Computed values

## the reaction SiBr2N(CH3)2* → SiBrN(CH3)2* + Br* on Si-terminated Mo5Si3(110)
rev-vdW-DF2 results
transition-state Si–Br bond length for the bond being broken: 2.83 Å
magnitude of the TS imaginary frequency with the slab atoms held fixed: 71 cm⁻¹
net QTAIM charge on the adsorbate in the transition state: -0.43 e
E_ZPE(TS) − E_ZPE(IS): -0.02 eV